Calculated properties

an interstitial O2 molecule in amorphous In-Ga oxide (In:Ga = 3:1), charge 0, as a triplet O2 molecule, with O bonded to no metal, and O bonded to no metal | DFT (r2SCAN) (remark: a learned potential made the glass) | d_O–O 1.212 Å | harmonic wavenumber of the highest localised defect vibration (host immobilised) 1521 1/cm | mean Bader charge on those oxygen atoms -0.08 e